Relaxed structures from a DFT study of these cases, among others:
- the reaction Cl(surface) + HF(g) → F(surface) + HCl(g) on Si(100)-(2×1), with one Cl on each dimer atom, after replacing 0.8 Cl per nm² by F
- the reaction Cl(surface) + 1/2 F2(g) → F(surface) + 1/2 Cl2(g) on Si(100)-(2×1), with one Cl on each dimer atom, after replacing 0.8 Cl per nm² by F
- the removal of one surface atom as SiF(g) on Si(100)-(2×1), with one Cl on each dimer atom, after replacing 0.8 Cl per nm² by F
- the removal of one surface atom as SiCl(g) on Si(100)-(2×1), with one Cl on each dimer atom
- the reaction Cl(surface) + HF(g) → F(surface) + HCl(g) on Si(100)-(2×1), with one Cl on each dimer atom, after replacing 1.7 Cl per nm² by F
- the reaction Cl(surface) + 1/2 F2(g) → F(surface) + 1/2 Cl2(g) on Si(100)-(2×1), with one Cl on each dimer atom, after replacing 1.7 Cl per nm² by F
- the removal of one surface atom as SiF(g) on Si(100)-(2×1), with one Cl on each dimer atom, after replacing 1.7 Cl per nm² by F
- the removal of one surface atom as SiF2(g) on Si(100)-(2×1), with one Cl on each dimer atom, after replacing 1.7 Cl per nm² by F

They can include metastable forms and reference structures, such as a clean host or a free molecule. Learned potentials proposed many of the starting structures, and made any amorphous part.

The starting surface (8 Cl, 16 H and 56 Si atoms), relaxed in r2SCAN+rVV10 with the first 32 atoms held:
80
Lattice="10.8715 0 0 0 10.8715 0 0 0 30" pbc="T T F"
H 0.805 0.805 2.004
H 6.24 0.804 2
H 1.913 1.913 2.004
H 7.35 1.914 2
H 3.523 3.523 2.004
H 8.958 3.522 2
H 4.63 4.63 2.004
H 10.068 4.632 2
H 0.804 6.24 2
H 6.241 6.241 2.004
H 1.914 7.35 2
H 7.348 7.348 2.004
H 3.522 8.958 2
H 8.959 8.959 2.004
H 4.632 10.068 2
H 10.066 10.066 2.004
Si 0 0 2.927
Si 5.436 0 2.927
Si 2.718 2.718 2.927
Si 8.154 2.718 2.927
Si 0 5.436 2.927
Si 5.436 5.436 2.927
Si 2.718 8.154 2.927
Si 8.154 8.154 2.927
Si 4.077 1.359 4.286
Si 9.513 1.359 4.286
Si 1.359 4.077 4.286
Si 6.795 4.077 4.286
Si 4.077 6.795 4.286
Si 9.513 6.795 4.286
Si 1.359 9.513 4.286
Si 6.795 9.513 4.286
Si 8.132 0.022 5.643
Si 5.457 2.696 5.643
Si 10.85 2.74 5.643
Si 8.175 5.414 5.643
Si 2.696 5.457 5.643
Si 0.022 8.132 5.643
Si 5.414 8.175 5.643
Si 2.74 10.85 5.643
Si 1.359 1.359 6.923
Si 4.077 4.077 6.923
Si 6.795 6.795 6.923
Si 9.512 9.513 6.923
Si 6.795 1.359 7.078
Si 9.513 4.077 7.078
Si 1.359 6.795 7.078
Si 4.077 9.513 7.078
Si 0 0 8.245
Si 2.718 2.718 8.245
Si 5.436 5.436 8.245
Si 8.154 8.154 8.244
Si 5.436 0 8.475
Si 8.153 2.718 8.475
Si 0 5.436 8.475
Si 2.718 8.153 8.475
Si 9.579 1.294 9.726
Si 4.011 1.424 9.725
Si 1.425 4.011 9.726
Si 6.729 4.142 9.725
Si 4.143 6.729 9.726
Si 9.447 6.86 9.725
Si 6.861 9.447 9.726
Si 1.293 9.578 9.725
Si 2.215 0.503 10.938
Si 0.504 2.214 10.939
Si 4.933 3.221 10.939
Si 3.222 4.932 10.939
Si 7.651 5.939 10.938
Si 5.94 7.65 10.94
Si 10.368 8.657 10.938
Si 8.658 10.368 10.939
Cl 2.713 0.004 12.873
Cl 0.009 2.711 12.874
Cl 5.432 2.723 12.873
Cl 2.725 5.429 12.874
Cl 8.149 5.441 12.872
Cl 5.442 8.145 12.875
Cl 10.866 8.159 12.872
Cl 8.159 10.867 12.873

A gas (1 Cl and 1 Si atoms, net moment 1 μB), relaxed in r2SCAN+rVV10:
2
pbc="F F F"
Si 0 0.008 -1.033
Cl 0 -0.008 1.033

The surface at one coverage (7 Cl, 1 F, 16 H and 56 Si atoms), relaxed in r2SCAN+rVV10 with the first 32 atoms held:
80
Lattice="10.8715 0 0 0 10.8715 0 0 0 30" pbc="T T F"
H 0.805 0.805 2.004
H 6.24 0.804 2
H 1.913 1.913 2.004
H 7.35 1.914 2
H 3.523 3.523 2.004
H 8.958 3.522 2
H 4.63 4.63 2.004
H 10.068 4.632 2
H 0.804 6.24 2
H 6.241 6.241 2.004
H 1.914 7.35 2
H 7.348 7.348 2.004
H 3.522 8.958 2
H 8.959 8.959 2.004
H 4.632 10.068 2
H 10.066 10.066 2.004
Si 0 0 2.927
Si 5.436 0 2.927
Si 2.718 2.718 2.927
Si 8.154 2.718 2.927
Si 0 5.436 2.927
Si 5.436 5.436 2.927
Si 2.718 8.154 2.927
Si 8.154 8.154 2.927
Si 4.077 1.359 4.286
Si 9.513 1.359 4.286
Si 1.359 4.077 4.286
Si 6.795 4.077 4.286
Si 4.077 6.795 4.286
Si 9.513 6.795 4.286
Si 1.359 9.513 4.286
Si 6.795 9.513 4.286
Si 8.132 0.021 5.643
Si 5.457 2.698 5.644
Si 10.85 2.74 5.643
Si 8.177 5.412 5.643
Si 2.696 5.457 5.643
Si 0.02 8.132 5.644
Si 5.414 8.175 5.642
Si 2.739 10.851 5.643
Si 1.358 1.36 6.924
Si 4.077 4.079 6.925
Si 6.796 6.794 6.92
Si 9.51 9.512 6.925
Si 6.797 1.36 7.077
Si 9.514 4.075 7.079
Si 1.358 6.792 7.077
Si 4.077 9.512 7.076
Si 10.869 0.001 8.246
Si 2.717 2.72 8.246
Si 5.44 5.438 8.247
Si 8.152 8.149 8.247
Si 5.438 0.001 8.47
Si 8.157 2.716 8.477
Si 0.002 5.433 8.477
Si 2.717 8.152 8.47
Si 9.581 1.292 9.734
Si 4.014 1.425 9.72
Si 1.425 4.009 9.734
Si 6.733 4.142 9.727
Si 4.141 6.732 9.725
Si 9.448 6.856 9.726
Si 6.857 9.448 9.725
Si 1.293 9.576 9.72
Si 2.224 0.493 10.935
Si 0.512 2.206 10.947
Si 4.935 3.22 10.936
Si 3.228 4.934 10.938
Si 7.651 5.939 10.942
Si 5.941 7.649 10.937
Si 10.37 8.654 10.936
Si 8.656 10.362 10.938
F 5.552 8.037 12.442
Cl 0.019 2.698 12.884
Cl 5.43 2.721 12.871
Cl 2.762 5.456 12.874
Cl 8.138 5.452 12.884
Cl 10.868 8.159 12.871
Cl 2.754 10.836 12.853
Cl 8.134 10.827 12.874

The surface at one coverage (6 Cl, 2 F, 16 H and 56 Si atoms), relaxed in r2SCAN+rVV10 with the first 32 atoms held:
80
Lattice="10.8715 0 0 0 10.8715 0 0 0 30" pbc="T T F"
H 0.805 0.805 2.004
H 6.24 0.804 2
H 1.913 1.913 2.004
H 7.35 1.914 2
H 3.523 3.523 2.004
H 8.958 3.522 2
H 4.63 4.63 2.004
H 10.068 4.632 2
H 0.804 6.24 2
H 6.241 6.241 2.004
H 1.914 7.35 2
H 7.348 7.348 2.004
H 3.522 8.958 2
H 8.959 8.959 2.004
H 4.632 10.068 2
H 10.066 10.066 2.004
Si 0 0 2.927
Si 5.436 0 2.927
Si 2.718 2.718 2.927
Si 8.154 2.718 2.927
Si 0 5.436 2.927
Si 5.436 5.436 2.927
Si 2.718 8.154 2.927
Si 8.154 8.154 2.927
Si 4.077 1.359 4.286
Si 9.513 1.359 4.286
Si 1.359 4.077 4.286
Si 6.795 4.077 4.286
Si 4.077 6.795 4.286
Si 9.513 6.795 4.286
Si 1.359 9.513 4.286
Si 6.795 9.513 4.286
Si 8.131 0.023 5.642
Si 5.457 2.698 5.644
Si 10.85 2.738 5.644
Si 8.177 5.413 5.643
Si 2.697 5.457 5.643
Si 0.02 8.132 5.643
Si 5.416 8.175 5.643
Si 2.739 10.851 5.643
Si 1.357 1.357 6.926
Si 4.078 4.079 6.926
Si 6.798 6.794 6.923
Si 9.509 9.513 6.923
Si 6.796 1.362 7.077
Si 9.512 4.074 7.078
Si 1.358 6.793 7.075
Si 4.079 9.514 7.075
Si 2.718 2.718 8.247
Si 5.442 5.437 8.248
Si 8.154 8.154 8.248
Si 10.865 10.87 8.248
Si 5.436 0.004 8.472
Si 8.154 2.718 8.479
Si 0 5.431 8.472
Si 2.718 8.153 8.464
Si 9.576 1.293 9.735
Si 4.013 1.427 9.728
Si 1.423 4.009 9.729
Si 6.731 4.143 9.734
Si 4.141 6.734 9.719
Si 9.451 6.855 9.725
Si 6.857 9.452 9.725
Si 1.295 9.573 9.719
Si 2.219 0.492 10.933
Si 0.509 2.207 10.944
Si 4.928 3.227 10.944
Si 3.218 4.942 10.933
Si 7.652 5.945 10.94
Si 5.939 7.651 10.935
Si 10.369 8.655 10.934
Si 8.656 10.362 10.94
F 5.549 8.038 12.439
F 10.759 8.268 12.438
Cl 0.018 2.701 12.881
Cl 5.419 2.733 12.881
Cl 2.721 5.494 12.854
Cl 8.165 5.488 12.883
Cl 2.718 10.811 12.853
Cl 8.144 10.817 12.884

The surface at one coverage (4 Cl, 4 F, 16 H and 56 Si atoms), relaxed in r2SCAN+rVV10 with the first 32 atoms held:
80
Lattice="10.8715 0 0 0 10.8715 0 0 0 30" pbc="T T F"
H 0.805 0.805 2.004
H 6.24 0.804 2
H 1.913 1.913 2.004
H 7.35 1.914 2
H 3.523 3.523 2.004
H 8.958 3.522 2
H 4.63 4.63 2.004
H 10.068 4.632 2
H 0.804 6.24 2
H 6.241 6.241 2.004
H 1.914 7.35 2
H 7.348 7.348 2.004
H 3.522 8.958 2
H 8.959 8.959 2.004
H 4.632 10.068 2
H 10.066 10.066 2.004
Si 0 0 2.927
Si 5.436 0 2.927
Si 2.718 2.718 2.927
Si 8.154 2.718 2.927
Si 0 5.436 2.927
Si 5.436 5.436 2.927
Si 2.718 8.154 2.927
Si 8.154 8.154 2.927
Si 4.077 1.359 4.286
Si 9.513 1.359 4.286
Si 1.359 4.077 4.286
Si 6.795 4.077 4.286
Si 4.077 6.795 4.286
Si 9.513 6.795 4.286
Si 1.359 9.513 4.286
Si 6.795 9.513 4.286
Si 8.134 0.02 5.643
Si 5.458 2.696 5.642
Si 10.849 2.741 5.642
Si 8.173 5.416 5.643
Si 2.698 5.456 5.643
Si 0.022 8.132 5.642
Si 5.413 8.176 5.642
Si 2.738 10.852 5.643
Si 1.357 1.362 6.925
Si 4.079 4.075 6.925
Si 6.793 6.797 6.925
Si 9.515 9.511 6.925
Si 6.796 1.358 7.073
Si 9.512 4.078 7.073
Si 1.36 6.794 7.073
Si 4.076 9.514 7.073
Si 0 0.001 8.248
Si 2.718 2.719 8.247
Si 5.436 5.437 8.248
Si 8.153 8.155 8.248
Si 5.436 0.001 8.467
Si 8.154 2.719 8.467
Si 0 5.437 8.467
Si 2.718 8.155 8.467
Si 9.573 1.298 9.724
Si 4.015 1.421 9.723
Si 1.421 4.017 9.724
Si 6.734 4.139 9.724
Si 4.138 6.734 9.724
Si 9.451 6.857 9.723
Si 6.857 9.453 9.724
Si 1.298 9.575 9.724
Si 2.211 0.509 10.934
Si 0.499 2.221 10.932
Si 4.937 3.218 10.932
Si 3.225 4.93 10.935
Si 7.646 5.945 10.934
Si 5.935 7.656 10.932
Si 10.373 8.654 10.932
Si 8.661 10.366 10.935
F 2.595 0.125 12.44
F 2.841 5.314 12.441
F 8.031 5.561 12.44
F 8.277 10.749 12.441
Cl 5.447 2.707 12.862
Cl 10.862 2.731 12.862
Cl 0.011 8.143 12.862
Cl 5.426 8.167 12.862

The surface at one coverage (2 Cl, 6 F, 16 H and 56 Si atoms), relaxed in r2SCAN+rVV10 with the first 32 atoms held:
80
Lattice="10.8715 0 0 0 10.8715 0 0 0 30" pbc="T T F"
H 0.805 0.805 2.004
H 6.24 0.804 2
H 1.913 1.913 2.004
H 7.35 1.914 2
H 3.523 3.523 2.004
H 8.958 3.522 2
H 4.63 4.63 2.004
H 10.068 4.632 2
H 0.804 6.24 2
H 6.241 6.241 2.004
H 1.914 7.35 2
H 7.348 7.348 2.004
H 3.522 8.958 2
H 8.959 8.959 2.004
H 4.632 10.068 2
H 10.066 10.066 2.004
Si 0 0 2.927
Si 5.436 0 2.927
Si 2.718 2.718 2.927
Si 8.154 2.718 2.927
Si 0 5.436 2.927
Si 5.436 5.436 2.927
Si 2.718 8.154 2.927
Si 8.154 8.154 2.927
Si 4.077 1.359 4.286
Si 9.513 1.359 4.286
Si 1.359 4.077 4.286
Si 6.795 4.077 4.286
Si 4.077 6.795 4.286
Si 9.513 6.795 4.286
Si 1.359 9.513 4.286
Si 6.795 9.513 4.286
Si 8.133 0.019 5.644
Si 5.457 2.698 5.644
Si 10.851 2.739 5.643
Si 8.172 5.416 5.644
Si 2.699 5.455 5.644
Si 0.02 8.132 5.643
Si 5.415 8.174 5.644
Si 2.738 10.852 5.644
Si 1.36 1.362 6.929
Si 4.08 4.077 6.932
Si 6.792 6.794 6.932
Si 9.512 9.51 6.929
Si 6.795 1.358 7.074
Si 9.512 4.077 7.073
Si 1.36 6.795 7.073
Si 4.077 9.513 7.074
Si 0 0 8.251
Si 2.721 2.72 8.258
Si 5.436 5.436 8.265
Si 8.151 8.152 8.258
Si 5.436 0 8.469
Si 8.154 2.717 8.467
Si 0 5.436 8.466
Si 2.718 8.155 8.467
Si 9.573 1.298 9.727
Si 4.018 1.417 9.736
Si 1.417 4.019 9.729
Si 6.74 4.132 9.737
Si 4.131 6.739 9.738
Si 9.454 6.852 9.729
Si 6.853 9.454 9.736
Si 1.298 9.574 9.727
Si 2.207 0.507 10.939
Si 0.497 2.22 10.936
Si 4.931 3.223 10.941
Si 3.216 4.934 10.942
Si 7.656 5.937 10.943
Si 5.941 7.648 10.941
Si 10.374 8.651 10.936
Si 8.665 10.364 10.938
F 2.591 0.121 12.445
F 5.32 2.833 12.446
F 2.825 5.323 12.447
F 8.045 5.548 12.448
F 5.552 8.039 12.446
F 8.28 10.75 12.444
Cl 10.86 2.727 12.867
Cl 0.011 8.144 12.867

The surface at one coverage (8 F, 16 H and 56 Si atoms), relaxed in r2SCAN+rVV10 with the first 32 atoms held:
80
Lattice="10.8715 0 0 0 10.8715 0 0 0 30" pbc="T T F"
H 0.805 0.805 2.004
H 6.24 0.804 2
H 1.913 1.913 2.004
H 7.35 1.914 2
H 3.523 3.523 2.004
H 8.958 3.522 2
H 4.63 4.63 2.004
H 10.068 4.632 2
H 0.804 6.24 2
H 6.241 6.241 2.004
H 1.914 7.35 2
H 7.348 7.348 2.004
H 3.522 8.958 2
H 8.959 8.959 2.004
H 4.632 10.068 2
H 10.066 10.066 2.004
Si 0 0 2.927
Si 5.436 0 2.927
Si 2.718 2.718 2.927
Si 8.154 2.718 2.927
Si 0 5.436 2.927
Si 5.436 5.436 2.927
Si 2.718 8.154 2.927
Si 8.154 8.154 2.927
Si 4.077 1.359 4.286
Si 9.513 1.359 4.286
Si 1.359 4.077 4.286
Si 6.795 4.077 4.286
Si 4.077 6.795 4.286
Si 9.513 6.795 4.286
Si 1.359 9.513 4.286
Si 6.795 9.513 4.286
Si 8.134 0.02 5.643
Si 5.455 2.698 5.643
Si 10.852 2.738 5.643
Si 8.174 5.416 5.643
Si 2.698 5.456 5.643
Si 0.02 8.134 5.643
Si 5.416 8.174 5.643
Si 2.738 10.852 5.643
Si 1.359 1.359 6.93
Si 4.077 4.077 6.93
Si 6.795 6.795 6.93
Si 9.513 9.513 6.93
Si 6.795 1.359 7.068
Si 9.513 4.077 7.068
Si 1.359 6.795 7.068
Si 4.077 9.513 7.068
Si 0 0.001 8.256
Si 2.718 2.719 8.256
Si 5.436 5.437 8.256
Si 8.154 8.155 8.256
Si 5.436 0.001 8.459
Si 8.154 2.719 8.459
Si 0 5.436 8.459
Si 2.718 8.154 8.459
Si 9.568 1.304 9.725
Si 4.021 1.415 9.725
Si 1.415 4.022 9.725
Si 6.739 4.133 9.725
Si 4.133 6.74 9.726
Si 9.457 6.851 9.725
Si 6.851 9.458 9.725
Si 1.304 9.569 9.725
Si 2.215 0.503 10.929
Si 0.503 2.216 10.929
Si 4.933 3.221 10.929
Si 3.221 4.934 10.929
Si 7.651 5.939 10.929
Si 5.939 7.652 10.929
Si 10.369 8.657 10.929
Si 8.656 10.37 10.929
F 2.605 0.114 12.432
F 0.113 2.605 12.433
F 5.323 2.832 12.432
F 2.831 5.323 12.433
F 8.041 5.55 12.432
F 5.549 8.041 12.433
F 10.758 8.268 12.432
F 8.267 10.759 12.433
